{"compound": "MgO4SnZn", "space_group": "Cm, #8", "system": "V_Sn^{0} defect (6-fold site), periodic cell with 28 atoms", "method": "hybrid DFT (HSE06)", "calculated gap between filled and empty levels [eV]": 0.085, "net spin moment of the cell [μB]": 4, "largest spin moment on one atom [μB]": 0.716}
{"compound": "wurtzite-derived zinc silicon nitride", "system": "Cu_Zn defect, 1 out of 8", "method": "DSH", "calculated gap between filled and empty levels [eV]": 5.045, "net spin moment of the cell [μB]": 1, "largest spin moment on one atom [μB]": 0.877}
{"compound": "CdHg2Te3", "space_group": "I-4m2, #119", "system": "Ag_Hg defect, 1 out of 10", "method": "DFT (r2SCAN)", "calculated gap between filled and empty levels [eV]": 0.000}
{"compound": "HfPtSi", "space_group": "Pnma", "system": "Ir substituting for Pt, 1 in 8", "method": "DFT (LDA)", "calculated gap between filled and empty levels [eV]": 0.000}